Compound  Space group  Case  Theory  Result
La<sub>5</sub>Ge<sub>3</sub>(0001) slab  P6<sub>3</sub>/mcm  terminated by a half-occupied layer of La over La<sub>3</sub>Ge<sub>3</sub>  DFT-r2SCAN  surface energy 0.80 J/m²
Nb0.25Mo0.75  Im-3m  random alloy  DFT-r2SCAN  volume 16.1 Å³ per atom
AgCuHgGeTe<sub>4</sub>(001) slab  I-4  terminated by HgGe over 2 Te  r2SCAN+rVV10  work function 4.78 eV
Sc<sub>4</sub>C<sub>2</sub>As(001) slab  Cmcm  terminated by a half-occupied layer of ScAs over Sc  DFT-r2SCAN  surface energy 1.45 J/m²